Simulation summary

Task: estimate the r2SCAN+rVV10 result for layered hexagonal (held flat) Al0.67Sc0.33N with La on 8.33% of the cation sites (clamped to the wurtzite phase's (0001) plane at +3% biaxial strain, one quasi-random Al28Sc16La4N48 cell).
Answer: volume per cation 23.11 Å^3, axial ratio 1.323 and in-plane film stress, averaged over the two in-plane directions (tensile > 0) -8.4 GPa

Q: What does r2SCAN+rVV10 give for monoclinic P21/c Hf0.5Zr0.5O2 with 6.25% cation-site La doping and 1.56% of O sites vacant for charge compensation (epitaxially strained to the (111) plane of the polar phase at +2% biaxial strain, in its own lowest-energy orientation, single Hf15Zr15La2O63 SQS)?
A: The volume per cation is 34.20 Å^3 and the in-plane film stress, averaged over the two in-plane directions (tensile > 0) is -1.7 GPa.

Task: estimate the r2SCAN+rVV10 result for Hf0.5Zr0.5O2 (Pbcn, SG 60) with tin at 18.8% of cation sites (fully relaxed, single Hf13Zr13Sn6O64 SQS).
Answer: volume per cation 36.43 Å^3

Task: estimate the r2SCAN+rVV10 result for wurtzite ZnO with Mg on 66.7% of the cation sites ((0001) film at 0% biaxial strain, one quasi-random Mg32Zn16O48 cell).
Answer: volume per cation 23.44 Å^3, axial ratio 1.566, average internal structural parameter u 0.3881 and in-plane film stress, averaged over the two in-plane directions (tensile > 0) 0.0 GPa

Q: What does r2SCAN+rVV10 give for polar orthorhombic HfO2 whose cation sites are 3.12% La and 3.12% Gd, with 1.56% of the O sites vacant to compensate (σ = 0, Hf30LaGdO63 SQS (one configuration), homogeneous P reversal through P4_2/nmc) (remark: the tetragonal structure is distorted; 4f levels left out)?
A: The volume per cation site at the transition state is 33.88 Å^3 and the theoretical band gap (at the transition state) is 4.41 eV.

Q: What does r2SCAN+rVV10 give for Sc-substituted wurtzite AlN (25% cation-site substitution) ((0001) thin film under -3% biaxial strain, one quasirandom Al36Sc12N48 supercell)?
A: The volume per cation is 21.72 Å^3, the axial ratio is 1.646, the average internal structural parameter u is 0.3782 and the in-plane film stress, averaged over the two in-plane directions (tensile > 0) is -11.7 GPa.

Task: estimate the r2SCAN+rVV10 result for tetragonal (P42/nmc) Hf0.5Zr0.5O2 with Al on 12.5% of the cation sites, Ge on 6.25% of the cation sites and compensating vacancies on 3.12% of the O sites (stress-free, one quasi-random Hf13Zr13Al4Ge2O62 cell) (remark: the tetragonal cell is distorted, and is tetragonal only on average).
Answer: volume per cation 32.63 Å^3

Q: What does r2SCAN+rVV10 give for tetragonal P42/nmc HfO2 with Mg substituting 3.12% of the cation sites and charge-compensating vacancies on 1.56% of the O sites (epitaxially strained to the (001) plane of the polar phase at -3% biaxial strain, in its own lowest-energy orientation, single Hf31MgO63 SQS) (remark: the tetragonal cell is distorted, and is tetragonal only on average)?
A: The volume per cation is 32.23 Å^3 and the in-plane film stress, averaged over the two in-plane directions (tensile > 0) is -10.2 GPa.

Q: What does r2SCAN+rVV10 give for tetragonal P42/nmc Hf0.5Zr0.5O2 with La substituting 12.5% of the cation sites and charge-compensating vacancies on 3.12% of the O sites (epitaxially strained to the (111) plane of the polar phase at -2% biaxial strain, in its own lowest-energy orientation, single Hf14Zr14La4O62 SQS) (remark: the tetragonal cell is distorted, and is tetragonal only on average)?
A: The volume per cation is 34.29 Å^3 and the in-plane film stress, averaged over the two in-plane directions (tensile > 0) is -2.9 GPa.

Task: estimate the r2SCAN+rVV10 result for tetragonal (P42/nmc) ZrO2 with Se on 1.56% of the anion sites (stress-free, Zr32O63Se cell) (remark: the tetragonal cell is distorted, and is tetragonal only on average).
Answer: volume per cation 34.48 Å^3

Task: estimate the r2SCAN+rVV10 result for polar orthorhombic (Pca21) HfO2 with Zr on 75% of the cation sites, with the dopants filling adjacent cation planes in turn, normal to the polar phase's c axis (stress-free, Zr24Hf8O64 cell).
Answer: volume per cation 33.69 Å^3 and mean polar displacement of the anions from their fluorite sites 0.288 Å

Q: What does r2SCAN+rVV10 give for Sc-substituted wurtzite GaN (41.7% cation-site substitution) ((0001) thin film under +3% biaxial strain, one quasirandom Ga28Sc20N48 supercell)?
A: The volume per cation is 25.28 Å^3, the axial ratio is 1.443, the average internal structural parameter u is 0.4107 and the in-plane film stress, averaged over the two in-plane directions (tensile > 0) is 6.4 GPa.